r2SCAN gives CoNiSi4 (R-3m) a density of states within about 0.2 eV of the Fermi level of 0.168 states/eV per atom. PBEsol predicts that ordered Sc0.8Al0.2N (#12) has a bulk modulus of 217 GPa.